Computed values

amorphous Ga2O3, O atom (bonded to 3 Ga; 3.09 Å from the defect) (the lower in coupling of 2 such) at interstitial H (charge -1; as a hydroxyl; nearest metals Ga at 2.4 Å, Ga at 2.5 Å, Ga at 2.7 Å, Ga at 2.9 Å and Ga at 3.2 Å) by HSE06 on r2SCAN geometries (remark: such values missed their lab check; a learned potential made the glass; metals trap two of the electrons; includes a lasting rearrangement of the glass) => C_Q(¹⁷O) 5.66 MHz
amorphous In-Ga-Zn oxide (In:Ga:Zn = 3:1:1), O atom (bonded to 3 In and 1 Zn; 3.06 Å from the defect) at an O vacancy holding two H (charge 0; as two H on metals; the missing O was bonded to 2 In and 1 Ga; nearest metals In at 1.8 Å, Ga at 2.0 Å, In at 2.9 Å, Zn at 3.1 Å and In at 3.3 Å) by LAK on r2SCAN geometries (remark: such values missed their lab check; a learned potential made the glass; includes a lasting rearrangement of the glass) => C_Q(¹⁷O) 2.18 MHz
a-In–Ga–Zn–O with cation ratio In:Ga:Zn = 2:1:2, O atom (of a hydroxyl; neighbours Zn at 1.96 Å (which has 4 O), Zn at 1.96 Å (4 O), Zn at 2.19 Å (5 O); H at 0.978 Å; 0.98 Å from the defect) at interstitial H (charge +1; as a hydroxyl; nearest metals Zn at 2.4 Å, Zn at 2.5 Å, Zn at 2.5 Å, In at 2.6 Å and In at 3.0 Å) by r2SCAN (remark: such values missed their lab check; a learned potential made the glass; includes a lasting rearrangement of the glass) => C_Q(¹⁷O) -5.90 MHz, electric field gradient asymmetry parameter 0.54
amorphous In-Ga-Zn oxide (In:Ga:Zn = 1:4:1), O atom (bonded to 1 In and 2 Ga; 3.98 Å from the defect) at interstitial H (charge -1; as a hydroxyl; nearest metals Ga at 2.4 Å, Ga at 2.7 Å, In at 2.8 Å, In at 3.0 Å and Ga at 3.1 Å) by HSE06 on r2SCAN geometries (remark: such values missed their lab check; a learned potential made the glass; metals trap two of the electrons, and in HSE06 such forms are almost never as stable as charge +1) => C_Q(¹⁷O) 4.01 MHz
a-In–Ga–Zn–O with cation ratio In:Ga:Zn = 10:1:1, O atom (bonded to 4 In; 2.91 Å from the defect) at an O vacancy holding one H (charge -1; as H on metal; the missing O was bonded to 4 In; nearest metals In at 2.0 Å, In at 2.4 Å, Zn at 2.6 Å, In at 2.8 Å and In at 2.8 Å) by r2SCAN (remark: such values missed their lab check; a learned potential made the glass; it may ionize in a larger cell; metals trap two of the electrons, and in HSE06 such forms are almost never as stable as charge +1; includes a lasting rearrangement of the glass) => C_Q(¹⁷O) 2.22 MHz, electric field gradient asymmetry parameter 0.56
amorphous In-Ga oxide (In:Ga = 1:5), O atom (bonded to 1 In and 2 Ga at 1.81 to 2.57 Å), defect-free, quenched sample 3 by r2SCAN (remark: such values missed their lab check; a learned potential made the glass; the sign means little, as η is near 1) => C_Q(¹⁷O) 4.78 MHz, electric field gradient asymmetry parameter 0.96
amorphous oxide of Ga and Zn in the atomic ratio 1:2, O atom (bonded to 4 Zn; 3.14 Å from the defect) at interstitial H (charge -1; as H on metal; nearest metals Zn at 1.6 Å, Ga at 2.9 Å, Zn at 3.0 Å, Zn at 3.2 Å and Ga at 3.4 Å) by LAK on r2SCAN geometries (remark: such values missed their lab check; a learned potential made the glass; usually not the lowest form at this charge) => C_Q(¹⁷O) -0.94 MHz
amorphous In-Ga-Zn oxide (In:Ga:Zn = 1:2:1), O atom (neighbours Ga at 1.81 Å (which has 5 O), Zn at 1.93 Å (4 O), In at 2.15 Å (5 O); 2.72 Å from the defect) at an O vacancy holding two H (charge 0; as two H on metals; the missing O was bonded to 2 In, 1 Ga and 1 Zn; nearest metals Zn at 2.1 Å, In at 2.2 Å, Ga at 2.3 Å, In at 2.4 Å and In at 3.3 Å) by HSE06 on r2SCAN geometries (remark: such values missed their lab check; a learned potential made the glass) => C_Q(¹⁷O) -2.42 MHz, electric field gradient asymmetry parameter 0.86
amorphous oxide of Ga and Zn in the atomic ratio 5:1, O atom (bonded to 2 Ga and 1 Zn; 2.87 Å from the defect) at an O vacancy (charge +2; the missing O was bonded to 3 Ga; nearest metals Ga at 2.0 Å, Ga at 2.2 Å, Ga at 2.2 Å, Ga at 3.1 Å and Ga at 3.6 Å) by r2SCAN (remark: such values missed their lab check; a learned potential made the glass) => C_Q(¹⁷O) 5.13 MHz, electric field gradient asymmetry parameter 0.70
a-In–Ga–Zn–O with cation ratio In:Ga:Zn = 1:3:6, O atom (bonded to 1 In, 1 Ga and 2 Zn; 3.52 Å from the defect) at interstitial H (charge -1; as a hydroxyl; nearest metals Ga at 2.3 Å, Zn at 2.3 Å, Zn at 2.6 Å, Zn at 2.7 Å and Zn at 2.8 Å) by r2SCAN (remark: such values missed their lab check; a learned potential made the glass; metals trap two of the electrons, and in HSE06 such forms are almost never as stable as charge +1) => C_Q(¹⁷O) 1.47 MHz, electric field gradient asymmetry parameter 0.68
amorphous oxide of In and Ga in the atomic ratio 1:1, O atom (bonded to 2 In and 1 Ga; 3.17 Å from the defect) at an O vacancy holding one H (charge -1; as H on metal; the missing O was bonded to 2 In and 2 Ga; nearest metals Ga at 2.3 Å, In at 2.3 Å, Ga at 2.5 Å, In at 2.7 Å and Ga at 2.8 Å) by LAK on r2SCAN geometries (remark: such values missed their lab check; a learned potential made the glass; it may ionize in a larger cell; metals trap two of the electrons, and in HSE06 such forms are almost never as stable as charge +1) => C_Q(¹⁷O) 4.40 MHz
amorphous In-Ga oxide (In:Ga = 2:1), O atom (bonded to 3 In; 3.08 Å from the defect) at interstitial H (charge -1; as H on metal; nearest metals Ga at 1.7 Å, In at 1.9 Å, Ga at 3.0 Å, In at 3.2 Å and In at 3.4 Å) by r2SCAN (remark: such values missed their lab check; a learned potential made the glass; the structure isn't a minimum in HSE06; usually not the lowest form at this charge) => C_Q(¹⁷O) 5.43 MHz, electric field gradient asymmetry parameter 0.40
amorphous Ga-Zn oxide (Ga:Zn = 1:5), O atom (bonded to 4 Zn at 1.87 to 1.96 Å), defect-free, quenched sample 6 by r2SCAN (remark: such values missed their lab check; a learned potential made the glass) => C_Q(¹⁷O) -1.55 MHz, electric field gradient asymmetry parameter 0.38
amorphous oxide of Ga and Zn in the atomic ratio 1:1, O atom (bonded to 2 Ga and 1 Zn; 3.47 Å from the defect) at interstitial H (charge -1; as H on metal; nearest metals Ga at 1.5 Å, Zn at 2.1 Å, Ga at 2.7 Å, Zn at 2.9 Å and Ga at 3.1 Å) by r2SCAN (remark: such values missed their lab check; a learned potential made the glass; usually not the lowest form at this charge) => C_Q(¹⁷O) 5.99 MHz, electric field gradient asymmetry parameter 0.20
a-In–Ga–Zn–O with cation ratio In:Ga:Zn = 2:3:1, O atom (bonded to 1 In, 2 Ga and 1 Zn; 3.35 Å from the defect) at interstitial H (charge -1; as H on metal; nearest metals In at 1.9 Å, In at 2.0 Å, Ga at 3.0 Å, Ga at 3.2 Å and In at 3.4 Å) by HSE06 on r2SCAN geometries (remark: such values missed their lab check; a learned potential made the glass; the structure isn't a minimum in HSE06; usually not the lowest form at this charge) => C_Q(¹⁷O) 5.22 MHz
amorphous In-Zn oxide (In:Zn = 5:1), O atom (bonded to 3 In and 1 Zn; 3.11 Å from the defect) at interstitial H (charge -1; as H on metal; nearest metals In at 1.7 Å, In at 1.8 Å, In at 2.7 Å, Zn at 3.4 Å and Zn at 3.6 Å) by LAK on r2SCAN geometries (remark: such values missed their lab check; a learned potential made the glass; usually not the lowest form at this charge; the sign means little, as η is near 1) => C_Q(¹⁷O) -1.14 MHz
amorphous oxide of In and Zn in the atomic ratio 2:1, O atom (bonded to 1 In and 3 Zn; 3.73 Å from the defect) at two interstitial H from a split H2 (charge 0; as one H on metal and a hydroxyl; the metals nearest to either H are Zn at 1.7 Å, In at 2.1 Å, In at 2.6 Å, In at 2.8 Å and In at 2.9 Å) by r2SCAN (remark: such values missed their lab check; a learned potential made the glass) => C_Q(¹⁷O) -1.19 MHz, electric field gradient asymmetry parameter 0.57
a-In–Ga–Zn–O with cation ratio In:Ga:Zn = 3:2:1, O atom (bonded to 1 In and 2 Ga; 3.09 Å from the defect) at an O vacancy (charge 0; the missing O was bonded to 1 In, 1 Ga and 1 Zn; nearest metals Zn at 1.6 Å, Ga at 1.6 Å, In at 2.2 Å, Ga at 3.2 Å and Ga at 3.7 Å) by HSE06 on r2SCAN geometries (remark: such values missed their lab check; a learned potential made the glass) => C_Q(¹⁷O) 5.12 MHz
a-In–Ga–Zn–O with cation ratio In:Ga:Zn = 2:1:3, O atom (bonded to 2 In and 2 Zn at 1.94 to 2.28 Å), pristine, quenched model 6 by r2SCAN (remark: such values missed their lab check; a learned potential made the glass) => C_Q(¹⁷O) 1.54 MHz, electric field gradient asymmetry parameter 0.89
a-In–Ga–Zn–O with cation ratio In:Ga:Zn = 1:3:2, O atom (bonded to 2 In and 1 Ga; 3.54 Å from the defect) at interstitial H (charge +1; as a hydroxyl; nearest metals Ga at 2.4 Å, Ga at 2.5 Å, Ga at 2.5 Å, Zn at 2.6 Å and In at 3.1 Å) by r2SCAN (remark: such values missed their lab check; a learned potential made the glass) => C_Q(¹⁷O) 4.91 MHz, electric field gradient asymmetry parameter 0.48
a-In–Ga–Zn–O with cation ratio In:Ga:Zn = 4:2:3, O atom (bonded to 3 In; 2.43 Å from the defect) at an O vacancy with one H 2.8 Å away (charge -1; as H on metal; the missing O was bonded to 3 In; the metals nearest to the vacant site are In at 1.9 Å, In at 2.0 Å, In at 2.5 Å, In at 3.1 Å and In at 3.2 Å) by r2SCAN (remark: such values missed their lab check; a learned potential made the glass; metals trap two of the electrons, and in HSE06 such forms are almost never as stable as charge +1) => C_Q(¹⁷O) 5.96 MHz, electric field gradient asymmetry parameter 0.78
a-In–Ga–Zn–O with cation ratio In:Ga:Zn = 4:1:1, O atom (bonded to 2 In and 1 Ga at 1.82 to 2.22 Å), pristine, quenched model 7 by r2SCAN (remark: such values missed their lab check; a learned potential made the glass) => C_Q(¹⁷O) 4.69 MHz, electric field gradient asymmetry parameter 0.39
amorphous oxide of In and Ga in the atomic ratio 1:2, O atom (bonded to 3 In and 1 Ga; 3.48 Å from the defect) at an O vacancy with one H 2.7 Å away (charge -1; as H on metal; the missing O was bonded to 1 In and 2 Ga; the metals nearest to the vacant site are Ga at 0.8 Å, In at 2.3 Å, Ga at 2.8 Å, Ga at 3.2 Å and Ga at 3.5 Å) by LAK on r2SCAN geometries (remark: such values missed their lab check; a learned potential made the glass; metals trap two of the electrons, and in HSE06 such forms are almost never as stable as charge +1) => C_Q(¹⁷O) 2.03 MHz
amorphous In-Ga-Zn oxide (In:Ga:Zn = 1:1:2), O atom (bonded to 1 In, 1 Ga and 2 Zn; 3.29 Å from the defect) at an O vacancy (charge +2; the missing O was bonded to 4 Zn; nearest metals Zn at 1.9 Å, Zn at 2.2 Å, Zn at 2.4 Å, Zn at 2.7 Å and Zn at 2.9 Å) by LAK on r2SCAN geometries (remark: such values missed their lab check; a learned potential made the glass) => C_Q(¹⁷O) 2.43 MHz
non-crystalline InGaZnO4, O atom (bonded to 3 In and 1 Ga; 2.71 Å from the defect) at an O vacancy with one H 3.5 Å away (charge -1; as H on metal; the missing O was bonded to 3 In and 1 Ga; the metals nearest to the vacant site are In at 1.6 Å, In at 1.8 Å, In at 2.2 Å, Zn at 3.5 Å and Ga at 3.6 Å) by LAK on r2SCAN geometries (remark: such values missed their lab check; a learned potential made the glass; metals trap two of the electrons, and in HSE06 such forms are almost never as stable as charge +1) => C_Q(¹⁷O) 4.67 MHz
amorphous oxide of In and Zn in the atomic ratio 1:3, O atom (bonded to 2 In and 2 Zn; 3.87 Å from the defect) at interstitial H (charge +1; as a hydroxyl; nearest metals Zn at 2.2 Å, Zn at 2.5 Å, In at 2.7 Å, In at 2.8 Å and Zn at 2.8 Å) by LAK on r2SCAN geometries (remark: such values missed their lab check; a learned potential made the glass) => C_Q(¹⁷O) 3.37 MHz
amorphous Ga-Zn oxide (Ga:Zn = 2:1), O atom (bonded to 2 Ga and 1 Zn; 3.18 Å from the defect) at interstitial H (charge -1; as H on metal; nearest metals Zn at 1.7 Å, Ga at 1.7 Å, Ga at 3.2 Å, Ga at 3.3 Å and Ga at 3.4 Å) by LAK on r2SCAN geometries (remark: such values missed their lab check; a learned potential made the glass; usually not the lowest form at this charge; includes a lasting rearrangement of the glass; the sign means little, as η is near 1) => C_Q(¹⁷O) 5.28 MHz
amorphous oxide of In and Zn in the atomic ratio 1:5, O atom (bonded to 1 In and 3 Zn at 1.97 to 2.10 Å), pristine, quenched model 6 by r2SCAN (remark: such values missed their lab check; a learned potential made the glass) => C_Q(¹⁷O) 2.58 MHz, electric field gradient asymmetry parameter 0.58
amorphous oxide of In and Zn in the atomic ratio 1:2, O atom (bonded to 4 Zn; 3.81 Å from the defect) at interstitial H (charge -1; as a hydroxyl; nearest metals Zn at 2.2 Å, In at 2.5 Å, Zn at 2.5 Å, Zn at 2.6 Å and Zn at 2.7 Å) by LAK on r2SCAN geometries (remark: such values missed their lab check; a learned potential made the glass; it may ionize in a larger cell; metals trap two of the electrons, and in HSE06 such forms are almost never as stable as charge +1; includes a lasting rearrangement of the glass) => C_Q(¹⁷O) -1.98 MHz